Simulation summary

| compound | space group | case | functional | density of electronic states g(E) within roughly 0.4 eV on either side of the Fermi level [states/eV per atom] |
|---|---|---|---|---|
| NiCuSn2 | P-3m1 | Pb-for-Sn substitution, 1-in-18 replacement | BEEF-vdW | 0.410 |
| Mn5Si3-type Zr5Si3 | P63/mcm | Ir substituting for Zr (8-fold site), 1 in 20 | BLYP | 0.627 |